{"formula": "SiH₃SiHSiH₃ adsorbate on a Mo/Si-terminated (110) slab of tetragonal MoSi₂", "xc": "rev-vdW-DF2", "remark": "an adsorbate has partly split; some starts fell apart, so it may be short-lived", "shortest Si–Mo bond length between adsorbate and surface [angstrom]": 2.55, "shortest bond from adsorbate Si to surface Si [angstrom]": 2.41, "shortest H–Mo bond length between adsorbate and surface [angstrom]": 1.82, "longest silicon-hydrogen bond length in the adsorbate [angstrom]": 1.77, "length of the Si–Si bond in the adsorbed state [angstrom]": 2.68}
{"formula": "Si(OEt)4 adsorbed on bare Mo(110)", "case": "0.89 intact molecules per nm²", "xc": "r²SCAN+rVV10", "remark": "partly dissociated, with a bond stretched by over 18%", "shortest bond from adsorbate Si to surface Mo [angstrom]": 2.58, "shortest bond from adsorbate O to surface Mo [angstrom]": 2.18, "largest adsorption-induced change in Si-O bond length [angstrom]": 0.318, "largest adsorption-induced change in C-O bond length [angstrom]": 0.031, "largest adsorption-induced change in C-H bond length [angstrom]": 0.018}
{"formula": "SiCl₂SiCl₃ surface species on a Mo₃Si(110) slab with silicon termination", "xc": "rev-vdW-DF2", "shortest Si–Mo bond length between adsorbate and surface [angstrom]": 2.48, "shortest bond from adsorbate Si to surface Si [angstrom]": 2.91, "shortest Cl–Mo bond length between adsorbate and surface [angstrom]": 2.61, "longest chlorine-silicon bond length in the adsorbate [angstrom]": 2.25, "length of the Si–Si bond in the adsorbed state [angstrom]": 2.40}